Simulation summary

| crystal | space group | system | method | remark | average distance from the Sn site to its first coordination shell [Å] |
|---|---|---|---|---|---|
| MgSn4S3Se2 | Cm | - | PBE | - | 2.973 |
| SnTiO3 | Amm2 | on the lattice of GeTiO3 | r2SCAN | doubtful | 2.195 |
| Sn2SiGe3N8 | Cm | - | PBEsol | - | 2.084 |
| Au3Ag2In2Sn3 | C2/m | - | PBEsol | - | 3.224 |
| Pt2Co2SiSn3 | Pm | - | PBEsol | - | 2.748 |
| GeSn6C | Pm | - | PBEsol | - | 2.706 |
| NaHSn2O5 | Cm | - | PBE | - | 2.107 |
| Al8C3Sn3 | C2/m | - | PBEsol | - | 2.746 |